Computed values

Rh (Fm-3m), r2SCAN structure | PBEsol | ⟨v_F⟩ 6.71 ×10⁵ m/s
aqueous reaction with reactants HF and SiH(OH)(PH2)(SiH3) and products SiF(OH)(PH2)(SiH3) and H2, undissociated molecules at 1 mol/L in pure water, no explicit solvent | PBE0-D3(BJ)/SMD//B3LYP-D4 (remark: checked against only a few measurements; the continuum hydrates HF too weakly) | ΔG_rxn at 25 °C -104.2 kJ/mol
CFO(ads) → CO(ads) + F(ads) on the Mo(110) surface | rev-vdW-DF2 (remark: not checked against measurements) | energy change of the surface reaction, each species adsorbed on its own -1.31 eV
hcp Ru(0001) / Zr-terminated P6/mmm Zr4Al3(10-10) junction, listed from the bottom up, matched at 14:3 surface cells, strained by up to 2.3%, close-packed rows parallel | PBEsol + Landauer transport (remark: the same calculation in r2SCAN missed its lab check on sharp joins of pure metals; an idealized interface; a lower structure may exist) | Sharvin-corrected specific resistance 3.12 fΩ m² | average reflection probability R for electrons incident from the lower Ru side 87.5 % | mean reflection probability, electrons incident from upper Zr4Al3 43.2 % | Landauer conductance divided by cross-sectional area 0.2092 ×10¹⁵ S/m²
gas-phase dissociative ionization e⁻ + AlMeEt → AlMe⁺ + C2H5 + 2 e⁻ | PBE0-D3(BJ)//ωB97X-D3(BJ) (remark: not checked against measurements) | thermochemical onset at 0 K 9.36 eV
Ni(111) with adsorbed HCN | rev-vdW-DF2 (remark: this method missed its lab check) | surface binding energy of the adsorbate, E_b (negative if bound) -1.70 eV | energy of formation from CH4(g), NH3(g) and H2(g) 1.51 eV
loss of one Br atom from adsorbed AlH2Br to the surface, forming AlH2* and Br*, on Al-terminated Al3Ti(110) | rev-vdW-DF2 (remark: this method missed its lab check; the top lies below the separated reactants or products) | activation barrier relative to the adsorbed reactant 0.21 eV | TS energy vs. gas-phase reactant -1.75 eV
In-Ga-Zn oxide (amorphous, 3:1:1 metal atomic ratio), O atom (bonded to 3 In and 1 Ga; 3.86 Å from the defect) at an O vacancy holding two H (charge +2; as one H on metal and a hydroxyl; the missing O was bonded to 3 In; nearest metals In at 1.8 Å, In at 2.5 Å, In at 2.7 Å, Zn at 3.3 Å and In at 3.5 Å) | HSE06 on r2SCAN geometries (remark: such values missed their lab check; a learned potential made the glass) | ¹⁷O NMR quadrupolar coupling parameter C_Q 2.32 MHz